surface reaction SiCl4* → SiCl3* + Cl* over Si-terminated NiSi2(111) with a preadsorbed Cl density of 5.2 per nm², surface cell area 1.15 nm² by harmonic transition-state theory on optB88-vdW//rev-vdW-DF2 (remark: the same calculation in rev-vdW-DF2 missed its lab check on clean surfaces' barriers) -> log10 of the forward rate constant in s⁻¹ (200 °C) -1.2, log10 of the forward rate constant in s⁻¹ (300 °C) 1.2, log10 of the forward rate constant in s⁻¹ (400 °C) 2.9, log10 of the backward rate constant in s⁻¹ (300 °C, per site at unit coverages) -0.2, log10 of the reaction probability per collision from the gas (300 °C, if the layer doesn't block it) -8.6
C on Si's site near the interface of nitrided SiO2 on the polar faces of 4H-SiC, 1.1 Å into the 4H-SiC from interface 2, the C face, (000-1), of 4H-SiC against nitrided SiO2, at a site bonded to 2 C + 2 N by r²SCAN (remark: one site in one model; the same calculation in HSE06 missed its lab check) -> transition level above valence band of 4H-SiC (-1/-2) 2.02 eV
F-covered monoclinic HfO2(-111), 18.3 F atoms/nm², reaction Hf(hfac)2* + 2 F* → Hf vacancy + HfF2(hfac)2(g) at a top Hf atom (originally bonded to 6 F; already out on the surface, 6.3 Å from its lattice site), after surface restructuring, in a cell of 1.31 nm² by HSE06-D3(BJ)//r2SCAN+rVV10 (remark: not checked against measurements; crowded by its periodic images; the surface has many rebuilt forms, and lower ones may exist; the surface is metastable, as it has a lower form) -> desorption energy of the etch product 3.28 eV
reaction Mo((CH3)3CN)2(N(CH3)2)2* → Mo((CH3)3CN)2(CH3NCH2)(N(CH3)2)* + H* on Mo(321) precovered with 3.0 N(CH3)2 per nm², surface cell area 1.67 nm² by harmonic transition-state theory on RPBE//rev-vdW-DF2 (remark: any barrier to entering the layer is left out; may be too fast, as any rise to the separated fragments isn't counted; further bonds break past the saddle) -> log10 of the reaction probability per collision from the gas (300 °C, if the layer doesn't block it) -77.5
the reaction SiH2I2* → SiHI2* + H* on Ni/Si-terminated NiSi(111) precovered with 6.9 Cl per nm², 1.16 nm² cell by harmonic transition-state theory on r2SCAN+rVV10//rev-vdW-DF2 (remark: the same calculation in rev-vdW-DF2 missed its lab check on clean surfaces' barriers; it may split as it lands) -> log10 of the forward rate constant in s⁻¹ (200 °C) 4.4, log10 of the forward rate constant in s⁻¹ (300 °C) 5.9, log10 of the forward rate constant in s⁻¹ (400 °C) 6.9
freestanding (001)-oriented ZrO2 thin film 6 cation layers thick, cut from the ferroelectric orthorhombic Pca2_1 phase, [001] polar axis, 1×2 in-plane cell, 2 × (OH⁻ added to the positive side, H⁺ to the negative side), 1 × Zr→Mg substitution and 1 × O vacancy in each 53 Å² cell, dopants at mid-thickness by r2SCAN on r2SCAN+rVV10 geometries (remark: not checked against measurements; the doped film is only metastable; includes a rearrangement of a face; sensitive to the arrangement of H; its sign can depend on which middle layer the dopants took) -> change on doping in the vacuum-level step (polarization's positive face minus polarization's negative face) -1.38 eV
cubic SrTiO3 (Pm-3m) with a 3.7% Sb fraction on the Ti sublattice (6.2×10²⁰ cm⁻³), periodically doped with neutral impurities, r2SCAN cell parameters from before doping, excluding SOC by r²SCAN (remark: not checked against measurements; forms that distort the whole host were lower) -> dopant scattering potential for electrons (rms matrix element times cell volume, between states 0.54 Å⁻¹ apart and 0.04 eV from the band edge) 38 eV Å³
missing Si atom near the Al2O3/4H-SiC(0001) interface, 3.3 Å into 4H-SiC from interface 1 (Si face, (0001), 4H-SiC/Al2O3), site bonded to 4 C by HSE06 (remark: one site in one model; this method missed its lab check) -> isotropic C-13 hyperfine coupling of the atom with the most spin (charge state -2) 67.8 MHz
clean Ir(111) surface, band of the antisymmetric C-H stretch of CH3 bonded to N (the 3rd highest in wavenumber of 3 such; 2 modes per cell) at the reacting site after the step Ti(NMe2)4 → Ti(NMe2)3* + NMe2*, cell area 1.0 nm² by r2SCAN+rVV10 (remark: not checked against measurements; the product may have lower forms) -> infrared intensity (per cell, field normal to the surface) 0.2 km/mol
gaseous Ga(MeCp)Me2, name: dimethyl(methylcyclopentadienyl)gallium by G0W0@ωB97X-D3(BJ)//ωB97X-D3(BJ) (remark: not checked against measurements) -> binding energy of occupied level 14 (counted from the highest, with levels of like energy grouped) 17.8 eV, binding energy of occupied level 15 (counted from the highest, with levels of like energy grouped) 21.1 eV, binding energy of occupied level 16 (counted from the highest, with levels of like energy grouped) 21.7 eV, binding energy of occupied level 17 (counted from the highest, with levels of like energy grouped) 22.1 eV, binding energy of occupied level 18 (counted from the highest, with levels of like energy grouped) 23.6 eV, binding energy of occupied level 19 (counted from the highest, with levels of like energy grouped) 25.3 eV
cuprite (Cu2O), Cl replacing O next to Cl replacing O (Cl(O)–Cl(O)), minimum-energy configuration at every charge state by HSE06 (remark: the supercell may bias an open shell's anisotropy; not checked against measurements) -> slope of the formation energy with tensile biaxial strain in the (001) plane (charge -1, Fermi level at the valence band top, minimum over orientations) -14 meV/%, slope of the formation energy with tensile biaxial strain in the (001) plane (charge -1, Fermi level at the valence band top, maximum over orientations) 35 meV/%, slope of the formation energy with tensile strain under uniaxial stress along [110] (charge -1, Fermi level at the valence band top, minimum over orientations) -40 meV/%, slope of the formation energy with tensile strain under uniaxial stress along [110] (charge -1, Fermi level at the valence band top, maximum over orientations) 64 meV/%
dissociation of adsorbed Ta(CH3)3Cl2 into adsorbed Ta(CH3)2Cl2 and CH3 on Si-terminated TaSi2(10-12) with 7.9 preadsorbed Cl atoms per nm², surface cell area 1.53 nm² by optB88-vdW//rev-vdW-DF2 (remark: the same calculation in rev-vdW-DF2 missed its lab check on clean surfaces' barriers; the surface itself rearranges; counts from the reactant's rearranged layer; the top may be too high, as its layer is in a higher form than the reactant's; may include a further rebuilding of the surface; DFT didn't follow the whole path) -> energy of the transition state relative to the gas-phase reactant 0.31 eV
Ru substituting for Cu at the (211) twin boundary in θ-CuAl2, substituting for Cu 0.5 Å from the boundary plane, one solute atom per 0.74 nm² by r²SCAN (remark: not checked against measurements) -> segregation energy from a substitutional site in bulk CuAl2 (negative if bound) -0.23 eV
alpha-Al2O3 [R-3c], Ca replacing Al next to Si replacing Al (Ca(Al)–Si(Al)), charge +1, spin 1/2, about C1 symmetry, nucleus: O with 4 Al at 1.84 to 1.98 Å, 2.8 Å from the atom with the most spin by HSE06 -> isotropic ¹⁷O hyperfine coupling a -3.40 MHz, axial ¹⁷O hyperfine coupling b (A∥ = a + 2b) -4.18 MHz, quadrupole coupling eQVzz/h of ¹⁷O 2.23 MHz, field-gradient asymmetry η 0.60, net spin on the atom (in its Voronoi cell) 0.022 electrons, net s spin on the atom (in its PAW sphere) 0.001 electrons
amorphous In-Ga-Zn oxide (In:Ga:Zn = 2:1:3), O atom (bonded to 2 In and 2 Zn; 3.35 Å from the defect) at an O vacancy (charge +2; the missing O was bonded to 3 In and 1 Zn; nearest metals In at 2.3 Å, In at 2.3 Å, In at 2.4 Å, Zn at 2.8 Å and Zn at 3.3 Å) by r²SCAN (remark: not checked against measurements; a learned potential made the glass; without the cell's charged background, about 0.2 eV higher per unit of positive charge; with the core hole its sign may differ) -> initial-state O 1s binding-energy shift (relative to its element's mean in the defect-free film) -0.05 eV, initial-state O 1s binding-energy shift (relative to the same atom without the defect) -0.11 eV
SiO2(101) (α-cristobalite, 4.9 single silanols/nm²), loss peak (mostly the O-H stretch of weakly hydrogen-bonded OH bonded to Si) in the infrared difference spectrum (after less before, reacting groups only, field normal to the surface, 20 cm-1 line width) of the step In-O-H* + HfCl4 → In-O-HfCl3* + HCl (earlier: InMe3 binds at O-H and loses Me as CH4, then H2O replaces the grafted group's Me with OH, releasing CH4 (twice)), cell area 1.6 nm² by r2SCAN+rVV10 (remark: not checked against measurements; the product may have lower forms) -> infrared intensity lost (per cell, as that of one line of the same height) 16 km/mol
tetragonal (P42/nmc) Hf0.5Zr0.5O2 with Si on 3.12% of the cation sites and Ce on 3.12% of the cation sites, stress-free, one quasi-random Hf15Zr15SiCeO64 cell by r2SCAN+rVV10 (remark: not checked against measurements; the tetragonal cell is distorted, and is tetragonal only on average) -> Hill bulk modulus 204 GPa, Hill shear modulus 50 GPa
amorphous InGaZnO4 with 6.9 OH per nm², band of the O-H stretch of weakly hydrogen-bonded OH bonded to Ga (one mode per cell) at the reacting site before the step O-GaMe2* + H2O → O-GaMe(OH)* + CH4 (earlier: GaMe3 binds at O-H and loses Me as CH4), 1.2 nm² cell by PBEsol (remark: such values missed their lab check in r2SCAN+rVV10; one small patch, and a learned potential made the glass; noisy force constants) -> harmonic wavenumber 3481 cm-1
monoclinic HfO2, Mg replacing Hf next to S replacing O (Mg(Hf)–S(O)), charge 0, on the O site with 3 Hf at 2.04 to 2.14 Å, atom: Mg with 6 O at 1.96 to 2.39 Å and 1 S at 2.66 Å, part of the defect by r²SCAN -> Bader charge of Mg (ground state) 1.70 e
O dangling bond with one Si back-bond near the SiO2/Si(001) interface (model 3), 5.3 Å into the amorphous SiO2 from interface 1, total charge 0, reaction: O-H + H′2 → O-H′ + HH′ by r2SCAN+rVV10 + transition-state theory with a kT/h prefactor (remark: one path at one site in one model; the same calculation in HSE06 missed its lab check) -> log10 of the zero-point-corrected forward rate per second (at 125 °C) -21.0, log10 of the zero-point-corrected forward rate per second (at 400 °C) -6.9
N_O near the a-SiO2/a-InGaZnO4 interface, 1.3 Å into the a-SiO2 from interface 1 by r²SCAN (remark: one site in one model; the same calculation in HSE06 missed its lab check) -> transition level above valence band of amorphous InGaZnO4 (0/-1) 1.09 eV
clean GaN(10-10), O atom (in HO2; bonded to O, and to Ga of the surface) of reacted H2O2 (split into HO2 (on Ga) and H (on N)), surface concentration Γ = 1.01 nm⁻² by r2SCAN ΔSCF on r2SCAN+rVV10 geometries (remark: its lab check passed, but had no case like this; other products may be lower; less sure, as electrons probably drifted into a level that the hole pulls down) -> core-level O 1s binding energy (from the vacuum level of the adsorbate-free surface, calibrated to one measured line) 536.67 eV
ligand swap between (COD)PtH(CH3) and SiH4 in the gas phase, forming (COD)PtH2 + SiH3CH3, cod: 1,5-cyclooctadiene by transition-state theory with Eckart tunneling on r2SCAN-D4//ωB97X-D3(BJ) (remark: not checked against measurements) -> log10 of the rate constant in cm³ molecule⁻¹ s⁻¹ (100 °C, high-pressure limit) -25.9, log10 of the rate constant in cm³ molecule⁻¹ s⁻¹ (200 °C, high-pressure limit) -23.5, log10 of the rate constant in cm³ molecule⁻¹ s⁻¹ (300 °C, high-pressure limit) -21.8, log10 of the rate constant in cm³ molecule⁻¹ s⁻¹ (400 °C, high-pressure limit) -20.7
clean InAs(110), surface In atom (bonded to 3 As, and to O of the adsorbate; 0.6 Å below the adsorbate-free surface's top heavy atom; one of 2 alike) beside the adsorbed product of the step MoO2Cl2 → MoO2Cl* + Cl*, surface concentration Γ = 0.64 nm⁻² by r2SCAN ΔSCF on r2SCAN+rVV10 geometries (remark: its lab check passed, but had no case like this; its calibration, in a metal, may not carry over; the product may have lower forms) -> core-level In 3d5/2 binding energy (from the vacuum level of the adsorbate-free surface, calibrated to one measured line) 449.11 eV